Compound & Symmetry & Case & Theory & Remark & Result \\
\hline
decomposition of adsorbed cyclo[CH(SiCl)CHCHCHCH] to surface-bound cyclopentadienyl and SiCl on the silicon-terminated (10-11) face of hexagonal MoSi2 & - & - & rev-vdW-DF2 & - & Si-C distance in the transition state (breaking bond) 2.89 Å; magnitude of the transition state's imaginary frequency (rigid slab) 33 cm-1; net Bader charge on the adsorbate in the transition state -0.97 e; zero-point correction to the forward barrier -0.04 eV \\
gas-phase reaction TiH(NEtMe)3 → Ti(NEtMe)2 + HNEtMe & - & - & transition-state theory on CCSD(T)//PBE0-D3(BJ) & not checked against measurements; the saddle lies below the separated products; the products need a change of spin & log10 of the high-pressure rate constant in s⁻¹ (200 °C) -9.1; log10 of the high-pressure rate constant in s⁻¹ (300 °C) -4.8; log10 of the high-pressure rate constant in s⁻¹ (400 °C) -2.1 \\
rhombohedral InGaZnO4 (R3m) with Ge substituting for 25% of the Zn (3.1×10²¹ dopants per cm³) & - & crystal with separate Ga and Zn layers, neutral dopants in a periodic supercell, undoped r2SCAN lattice parameters, without SOC & r2SCAN meta-GGA & the same calculation in HSE06 missed its lab check & optical effective mass along c (undoped host with as many electrons in rigid bands) 1.07 m_e; optical effective mass perpendicular to c (undoped host with as many electrons in rigid bands) 0.707 m_e \\
gaseous RuH2F2⁻ & - & doublet, anion of: difluorodihydridoruthenium & B2GP-PLYP-D3(BJ)//ωB97X-D3(BJ) & - & electronic energy of the quartet relative to the doublet 0.28 eV \\
β-Si3N4(0001) with 6.0 surface NH2 and 6.0 surface NH species per square nanometre & - & reaction N-Hf(NH2)2(NMe2)* + NH3 → N-Hf(NH2)3* + HNMe2 (co-reactant's ligand exchange; following N-H* + Hf(NMe2)4 → N-Hf(NMe2)3* + HNMe2 and then N-Hf(NMe2)3* + NH3 → N-Hf(NH2)(NMe2)2* + HNMe2 and then N-Hf(NH2)(NMe2)2* + NH3 → N-Hf(NH2)2(NMe2)* + HNMe2; the grafted Hf is bonded to one N, one NH and one NH2 of the surface), lateral cell area of 1.50 nm² & RPBE//r2SCAN+rVV10 & r2SCAN+rVV10 missed its lab check on barriers & activation barrier (from the adsorbed state) 0.74 eV; transition-state energy (relative to the separated reactants) 0.30 eV; reverse barrier (from the adsorbed products) 0.40 eV; overall barrier (largest rise from any state to a later one, desorption included) 0.74 eV \\
pristine am-InGaZnO4 surface & - & surface O atom (bonded to Ga, Zn and In, and to Mo of the adsorbate; 1.9 Å below the adsorbate-free surface's top heavy atom) beside intact adsorbed MoO2Cl2, surface coverage 0.86 nm⁻² & r2SCAN+rVV10 & one small patch, and a learned potential made the glass; partly dissociated, with a bond stretched by over 18%; at best metastable, as a reacted form is lower & bond length O-Ga 1.92 Å; bond length O-Zn 1.97 Å; bond length O-In 2.22 Å; bond length O-Mo (to the adsorbate) 2.41 Å \\
reaction Mo(PhMe)2* → Mo(cyclo[C(CH2)CHCHCHCHCH])(PhMe)* + H* on Mo(110) & - & - & r2SCAN+rVV10//rev-vdW-DF2 & the same calculation in rev-vdW-DF2 missed its lab check & activation barrier from the adsorbed reactant 0.43 eV; energy of the transition state relative to the gas-phase reactant -1.91 eV \\
cubic diindium trioxide & - & pair made of F in an interstitial position and O-site N, charge -1, spin 1/2, about C1 symmetry, nucleus: O with 4 In at 2.13 to 2.23 Å, 2.87 Å from the atom with the most spin & HSE06 hybrid DFT & a lower, rearranged state exists & net p spin on the atom (in its PAW sphere) 0.035 electrons \\
Au (gold) & Fm-3m, No. 225 & substitutional Ni & RPBE + defect scattering theory & - & residual resistivity in the dilute limit 0.376 μΩ cm per at.% \\
AlSb & F-43m & Sn on Sb's site, charge -1, no free-carrier scattering, 1e20 defects/cm³ & r2SCAN + T-matrix and Boltzmann transport & this method missed its lab check on dopants that give free carriers; the change in the bonds probably reaches beyond the atoms calculated & lattice thermal conductivity at 300 K (with only the defect's mass change) 62.6 W/(m K) \\
an isolated pair of neutral Mg and Ga atoms & - & lowest electronic state found, spin-unrestricted & scalar-relativistic r2SCAN & - & net number of unpaired spins (0.5 Å apart) 1; net number of unpaired spins (0.6 Å apart) 1; net number of unpaired spins (0.8 Å apart) 3; net number of unpaired spins (0.9 Å apart) 3; net number of unpaired spins (1 Å apart) 3; net number of unpaired spins (1.1 Å apart) 3 \\
amorphous Ga2O3 (a-Ga2O3) & - & O atom (bonded to 3 Ga at 1.85 to 1.88 Å), undefected host, quenched structure no. 3 & HSE06 on r2SCAN geometries & such values missed their lab check; a learned potential made the glass & quadrupole coupling C_Q of ¹⁷O 6.04 MHz \\
reaction HOCl + GeH2(GeH3)2 → HCl + GeH2(GeH3)(OGeH3) in aqueous solution & - & in pure water, 1 M undissociated molecules, continuum solvation only & DLPNO-CCSD(T)/CBS//B3LYP-D4 plus ωB97M-V/SMD solvation & checked against only a few measurements & Gibbs energy of reaction at 25 °C -256.9 kJ/mol \\
amorphous Al2O3 with a surface F density of 7.2 nm⁻² & - & reaction F* + SiMe3(NMe2) → NMe2* + SiMe3F (SiMe3(NMe2) = (dimethylamino)trimethylsilane), 1.11 nm² surface unit cell, gas-phase pressure of 10 Pa & transition-state theory on r2SCAN+rVV10 & this method missed its lab check on sticking probabilities; one patch of a glass that a learned potential made; other bonds change too; the slab has a lower form & log10 of the net rate per site in s⁻¹, ignoring competing reactions (150 °C) -9.5; log10 of the net rate per site in s⁻¹, ignoring competing reactions (250 °C) -4.7; log10 of the net rate per site in s⁻¹, ignoring competing reactions (350 °C) -3.1; log10 of the net rate per site in s⁻¹, ignoring competing reactions (450 °C) -3.0 \\
aqueous cleavage of the Si-P bond of SiH2(OH)-PH2 (a cluster model of phosphorus-doped silicon) by F⁻ & - & associative pathway, 3 additional explicit waters, etchant concentration 1 mol/L & LC-ωPBE-D3(BJ)/SMD//B3LYP-D4 & this method missed its lab check & Gibbs energy of the reactant complex relative to the separated reactants (25 °C) 24.7 kJ/mol; Gibbs energy of the first transition state relative to the separated reactants (Si-F forms, 25 °C) 47.5 kJ/mol; Gibbs energy of the first intermediate relative to the separated reactants (adduct, 25 °C) 34.5 kJ/mol; Gibbs energy of the second transition state relative to the separated reactants (Si-P breaks, 25 °C) 57.2 kJ/mol; Gibbs energy of the second intermediate relative to the separated reactants (with the bond broken and a new group on the center, 25 °C) 44.8 kJ/mol; Gibbs energy of the third transition state relative to the separated reactants (H transfer, 25 °C) 43.8 kJ/mol \\
polar o-Hf0.5Zr0.5O2 with 6.25% of the cations replaced by La and 1.56% of the O sites left vacant as compensation & - & -1% biaxially strained (001) film, disorder represented by a single Hf15Zr15La2O63 SQS, concerted polarization flip via Pbcm as the oxygens pass between cations from one side of their plane to the other & DFT (PBEsol) & the same calculation in r2SCAN+rVV10 missed its lab check; real films switch at far lower fields & intrinsic coercive field from the path's steepest slope (forward) 16.9 MV/cm; intrinsic coercive field from the path's steepest slope (backward) 16.5 MV/cm \\